Computed values

In2GaPSb2 (I-4m2), -1% uniaxial strain along [001]
functional: revTPSS
energy relative to the unstrained cell: 0.518 meV/atom
uniaxial stress, positive in tension: -0.458 GPa

Ti3PtSi4 (Pm), -1% biaxial strain in the (001) plane
functional: PBEsol
density of states within about 0.2 eV of the Fermi level: 0.619 states/eV per atom
energy relative to the unstrained cell: 1.939 meV/atom
mean in-plane stress, positive in tension: -2.047 GPa